First-principles data

We ran HISS on C_O with added F near the a-HfO2/a-InGaZnO4 interface (a-InGaZnO4 side of interface 1, d = 0.9 Å) (remark: one site in one model; a metastable level in HSE06; the glass itself may hold the carrier; includes a wider rearrangement of the stack; the same calculation in HSE06 missed its lab check) and found that its transition level above valence band of amorphous InGaZnO4 (+2/+1) is 3.13 eV.
When an O vacancy with 2 N in place of 2 O beside it near the interface of amorphous Al2O3 on amorphous InGaZnO4 (1.2 Å into the amorphous Al2O3 from interface 1) is calculated with HSE (remark: one site in one model; the glass itself may hold the carrier; includes a wider rearrangement of the stack; an unsure charge correction; this method missed its lab check), the transition level above valence band of amorphous InGaZnO4 (+5/+4) is 0.99 eV.
We ran TASK on a V_Si + 4H complex near the amorphous SiO2/amorphous InGaZnO4 interface (a-SiO2 side of interface 1, d = 1.8 Å) (remark: one site in one model; the same calculation in HSE06 missed its lab check) and found that its transition level above valence band of amorphous InGaZnO4 (+1/0) is 0.01 eV.